Simulation summary

PBEsol gives ordered In$_{0.5}$Al$_{0.5}$Te [#62] a shear modulus (Hill average) of 11.53 GPa, a Young's modulus (Hill average) of 29.05 GPa, an energy relative to the I4/mcm structure of 73.53 meV/atom, a Poisson's ratio (Hill average) of 0.260, a longitudinal speed of sound in a polycrystal of 2.558 km/s and a transverse speed of sound in a polycrystal of 1.457 km/s.